When substitutional Li on the Ru site in amorphous Ru₈₀P₂₀ (sample mean, one value per site) is calculated with RPBE on r2SCAN geometries (remark: not checked against measurements; a learned potential made the glass; only 2 sites gave a value; sites were chosen for an easy hop of the host's atom), the binding energy of the solute–V_Ru pair at neighbouring sites (positive = bound) is 0.13 eV and the barrier to jump into a neighbouring Ru vacancy is 0.42 eV.
We ran rev-vdW-DF2 on SiI₃OCH(CH₃)₂(ads) → CH₃CH(CH₃)O(ads) + SiI₃(ads) on mixed-terminated (Si/Ti) Ti₅Si₃(0001) (remark: this method missed its lab check; the program warned about an electronic state; it probably has a faster way to split; further bonds break past the saddle) and found that its transition-state energy relative to the gas-phase reactant is -2.80 eV.
We ran r²SCAN on a nearest-neighbor Vac_{Si}–Fᵢ pair in 4H-SiC (hexagonal Si site, spin moment 0 μB in charge state +1 and 1 μB in charge state 0) (remark: the same atoms are lower as another defect; the spin is unsure; this method missed its lab check) and found that its (+/0) CTL above the VBM is 0.02 eV and its donor ionization energy (+/0) is 2.58 eV.
We ran ωB97X-D3(BJ) on the oxidative addition RhCl(CO)(g) + PH₃(g) → RhH(PH₂)Cl(CO)(g) and found that its reaction entropy ΔSr (298 K, 1 bar) is -142.4 J/(mol K) and its ΔZPE_rxn is 8.6 kJ mol⁻¹.